{"formula": "FePd2Ni5", "sg": "I4/mmm, #139", "xc": "PET-OMat-S (machine-learned potential)", "bulk modulus B0 [GPa]": 183}
{"formula": "CdWN2", "sg": "P63/mmc, #194", "case": "on the lattice of ZnWN2", "xc": "DFT (r2SCAN)", "bulk modulus B0 [GPa]": 465}